First-principles data

1. GeVO4F (P21/m): r²SCAN+rVV10 mass density 4.01 g cm⁻³, decomposition energy (negative if stable) 70 meV/atom, cohesive energy (E_coh) 5.31 eV per atom
2. ZrSnSi2Se6 (P-31c): r²SCAN+rVV10 mass density 4.69 g cm⁻³, decomposition energy (negative if stable) 32 meV/atom, cohesive energy (E_coh) 4.29 eV per atom